We ran r2SCAN on monoclinic B6Co2HfZr (C2/m) and found that its mean bond length between the Zr site and its 14 nearest neighbours is 2.520 angstrom.
We ran evGW@r²SCAN on monoclinic Ag3C6K2Rb (C2/m) and found that its calculated energy band gap is 4.8 eV.
When As2Te5 (C2/m) (+2% biaxial strain in the (100) plane, other dimensions held) is calculated with vdW-DF2, the electronic density of states near the Fermi level (within about 0.2 eV) is 0.142 states/eV per atom.
We ran rSCAN on tetragonal Br4Rb2S (I4/mmm) (applied [100]–[001] shear of +1.5%) and found that its electron effective mass m* is 0.75 mₑ.
We ran BLYP on Ni2Cu7 (P-31m) and found that its electronic density of states near the Fermi level (within about 0.2 eV) is 0.491 states/eV per atom.
When monoclinic Ag2Ba2HfS5 (C2/m) is calculated with PET-MAD-S 1.6 (machine-learned potential), the bulk elastic modulus is 61 GPa.
We ran BEEF-vdW on cubic Be4FePb (F-43m) and found that its electronic density of states near the Fermi level (within about 0.2 eV) is 0.223 states/eV per atom, its shear modulus (VRH average) is 29.70 GPa, its Hill Young's modulus EH is 82.23 GPa, its elastic stiffness coefficient c11 is 220.1 GPa, its elastic stiffness coefficient c12 is 67.57 GPa and its elastic stiffness coefficient c44 is 13.85 GPa.
We ran r²SCAN+D3(BJ) on trigonal Se6SnZr2 (P-31m) and found that its shear modulus (VRH average) is 18.63 GPa, its Hill Young's modulus EH is 46.74 GPa, its elastic stiffness coefficient c11 is 101.7 GPa, its elastic stiffness coefficient c12 is 29.22 GPa, its elastic stiffness coefficient c13 is 10.63 GPa and its elastic stiffness coefficient c33 is 31.89 GPa.
We ran HSE06 on tetragonal As3La2PdRh4 (P-4m2) (remark: doubtful: it includes the strain energy of another functional's geometry) and found that its formation energy per atom is -1.1 eV per atom.
When orthorhombic Bi4Cd3Hf4Mg (Amm2) is calculated with r2SCAN, the electronic density of states near the Fermi level (within about 0.4 eV) is 0.412 states/eV per atom.
We ran r2SCAN on tetragonal AuIn2Ti3 (P4/mmm) (fixed Sc3AuIn2 cell) and found that its electronic density of states near the Fermi level (within about 0.2 eV) is 0.772 states/eV per atom, its spin polarization around the Fermi energy is 45.68 %, its elastic stiffness coefficient c11 is 58.85 GPa, its elastic stiffness coefficient c12 is 31.12 GPa, its elastic stiffness coefficient c13 is 48.00 GPa and its elastic stiffness coefficient c33 is 29.52 GPa.
When tetragonal In2Mg (I4/mmm) (+4.5% [110] uniaxial strain, lateral dimensions fixed) is calculated with PBEsol, the mean nearest-neighbour distance is 3.150 angstrom, the minimum distance from In to its nearest neighbors is 3.150 angstrom and the longest In bond length in the first coordination shell is 3.369 angstrom.